Computed values

* WPCl, sheet, +2% biaxial strain in its plane: GGA-PBEsol (remark: doubtful) ionization energy 6.30 eV
* HfSTe [P3m1]: LDA (VWN) mean Fermi velocity 3.396 10⁵ m/s